According to DFT-PBEsol, CaBeO4 (space group P21/c) has a formation energy from the elements of -1.6 eV/atom.
At the WC level, Ta3Mn3Sb2 (space group Pmm2) (remark: doubtful: it includes the strain energy of another functional's geometry) shows a formation energy from the elements of 0.1 eV/atom.
When GeO2 (phase not stated) is measured, the formation enthalpy is -536.8 kJ/mol (298 K). According to SevenNet-0 (machine-learned potential), alpha-PbO2-type germanium oxide has a formation energy from the elements of -1.6 eV/atom.
According to DFT (LDA), trigonal Al3PAsSb (space group No. 156) has a formation energy from the elements of -0.4 eV/atom.
At the DFT (LDA) level, orthorhombic NaZnHCl2 (space group No. 47) (remark: doubtful: it includes the strain energy of another functional's geometry) shows a formation energy from the elements of -1.1 eV/atom.
At the DFT-PBEsol level, Ti3PtSi4 (space group Pm) shows a formation energy from the elements of -0.7 eV/atom.
At the revPBE+D3(BJ) level, Mg5Zn2O7 (space group I4/mmm) shows a formation energy from the elements of -2.3 eV/atom.
At the DFT-PBE level, CdHfSi2O7 (space group C2) shows a formation energy from the elements of -2.7 eV/atom.
At the revPBE+D3(BJ) level, Ga5P3As2 (space group R3m) (remark: doubtful: it includes the strain energy of another functional's geometry) shows a formation energy from the elements of -0.3 eV/atom.
According to DFT-PBEsol, monoclinic ZrHf2SiO8 (space group No. 6) has a formation energy from the elements of -3.3 eV/atom.
According to MACE-MPA-0 (machine-learned potential), Sn2LaNbO6 (space group P4/mmm) has a formation energy from the elements of -1.9 eV/atom.
According to SevenNet-l3i5+D3(BJ) (machine-learned potential), tetragonal SnCdO2 (space group No. 99) has a formation energy from the elements of -1.0 eV/atom.
According to r²SCAN+D3(BJ), TiSn3Se8 (space group C2/m) has a formation energy from the elements of -0.6 eV/atom.
At the PW91 level, tetragonal In2AlAs2Sb (space group No. 119) shows a formation energy from the elements of -0.3 eV/atom.
At the PET-OMat-S (machine-learned potential) level, orthorhombic MgCuSSe (space group No. 25) shows a formation energy from the elements of -0.6 eV/atom.
According to r²SCAN+SOC, rhombohedral Zr2Ta3N5 (space group No. 166) (remark: doubtful: it includes the strain energy of another functional's geometry) has a formation energy from the elements of -1.4 eV/atom.
According to PBE+D3(BJ), hexagonal InGaSe2 (space group No. 186) has a formation energy from the elements of -0.5 eV/atom.
At the vdW-DF-C09 level, tetragonal BaPd2Sb2 (space group No. 123) shows a formation energy from the elements of -0.7 eV/atom.
At the PET-OMAD-S (machine-learned potential) level, tetragonal Mg2AsH (space group No. 123) shows a formation energy from the elements of -0.4 eV/atom.
At the DFT-PBEsol level, V2RuNiSi2 (space group R3m) shows a formation energy from the elements of -0.4 eV/atom.
At the DFT-PBEsol level, D0a TaNi3 shows a formation energy from the elements of -0.4 eV/atom.
According to DFT-PBEsol, tetragonal ZrVRuSi2 (space group No. 119) has a formation energy from the elements of -0.6 eV/atom.
At the DFT-PBE level, tetragonal BaSnZr2O6 (space group No. 123) (remark: doubtful: it includes the strain energy of another functional's geometry) shows a formation energy from the elements of -2.8 eV/atom.
According to DFT-PBE, monoclinic SrSn2O3 (space group No. 11) has a formation energy from the elements of -1.7 eV/atom.